First-principles data

| crystal | symmetry | functional | result |
|---|---|---|---|
| Ta11V4 | P42/mnm | r²SCAN | theoretical density 14.24 g/cm^3; E_compound − E_competing phases 40 meV atom⁻¹; E_coh 7.10 eV atom⁻¹; Fermi-level density of states 0.78 per eV per atom |
| BiMnO(AsO4) | P-1 | r2SCAN+U | theoretical density 6.25 g/cm^3; E_compound − E_competing phases -29 meV atom⁻¹ |